Formula  Symmetry  Case  Method  Remark  Result
V3ZnO8  Iba2  -  r2SCAN+U  -  rms displacement of Zn along the a axis at 298 K 0.084 angstrom; u_rms(Zn) along b at 298 K 0.092 angstrom; rms displacement of Zn along c at 298 K 0.083 angstrom; rms displacement of V along the a axis at 298 K 0.069 angstrom; u_rms(V) along b at 298 K 0.066 angstrom; rms displacement of V along c at 298 K 0.070 angstrom
Ag2SrSiSe4  I222  p-type carriers  r2SCAN + spin-orbit coupling  The undoped crystal's own electrons and holes change the coefficient by 10 μV/K or more up to 10¹⁸ per cm³ at 900 K, and the second set's often at heavier doping and lower temperature too. Those values hang on the gap, and on giving electrons and holes the same relaxation time. r2SCAN usually makes a gap too narrow. HSE06 gives these bands a gap of 0.97 eV  thermoelectric power at 300 K and a carrier density of 1e+18 cm⁻³ 366 uV/K; thermoelectric power at 300 K and a carrier density of 1e+19 cm⁻³ 180 uV/K; thermoelectric power at 300 K and a carrier density of 1e+20 cm⁻³ 53 uV/K
Ge3Se2S  C2/m  -  r2SCAN + spin-orbit coupling  The undoped crystal's own electrons and holes change the coefficient by 10 μV/K or more up to 10¹⁸ per cm³ at 300 K, up to 10¹⁹ at 600 K and up to 10¹⁹ at 900 K, and the second set's often at heavier doping and lower temperature too. Those values hang on the gap, and on giving electrons and holes the same relaxation time. r2SCAN can close a real gap. HSE06 gives these bands a gap of 0.15 eV  σ/τ (undoped, 300 K) 0.84 ×10¹⁸ per Ω m s; σ/τ (undoped, 600 K) 3.1 ×10¹⁸ per Ω m s; σ/τ (undoped, 900 K) 6.8 ×10¹⁸ per Ω m s
Ge3SiO8  P3221  at 600 K  r2SCAN  -  lattice thermal conductivity along the a axis 2.0 W/m·K; κ_lat (b axis) 2.0 W/m·K; κL along c 4.2 W/m·K